Computed values

Task: estimate the r²SCAN on HSE06 geometries result for a copper substitutional (CuSi) in diamond cubic silicon (charge -2, spin 1/2, about Cs symmetry, nucleus: Si with 4 Si at 2.34 to 2.36 Å, 5.81 Å from the atom with the most spin).
Answer: Voronoi atomic spin population ρ 0.016 electrons

Task: estimate the DD-PBE0 on HSE06 geometries result for gold incorporated on the silicon sublattice (AuSi) in beta-silicon nitride (charge +1, spin 1, about C1 symmetry, nucleus: Si with 4 N at 1.70 to 1.77 Å, 1.77 Å from the atom with the most spin).
Answer: Voronoi atomic spin population ρ 0.002 electrons

Task: estimate the HSE06 result for fluorine incorporated on the carbon sublattice (FC) in 4H-silicon carbide (4H polytype, charge 0, spin 1/2, on the quasi-cubic site of C, about Cs symmetry, nucleus: Si with 4 C at 1.87 to 1.89 Å, 3.33 Å from the atom with the most spin).
Answer: Voronoi atomic spin population ρ 0.020 electrons, l = 0 projected spin population in the atom's PAW sphere 0.005 electrons and p contribution to the site's PAW-sphere spin magnetisation 0.011 electrons

Q: What does PBEsol on HSE06 geometries give for the nitrogen vacancy (VN) in sinoite (disilicon dinitride oxide) (charge -2, spin 1/2, about C1 symmetry, nucleus: Si with 1 O at 1.72 Å, 2 N at 1.88 to 1.98 Å and 2 Si at 2.36 to 2.37 Å, with the most spin)?
A: The Voronoi atomic spin population ρ is 0.262 electrons.